According to BEEF-vdW, the (100) surface of Cd2Hg3Te5 (Imm2) (4.6 Å film) (remark: doubtful: it includes the strain energy of another functional's geometry) has an E_surf of 0.15 J/m2.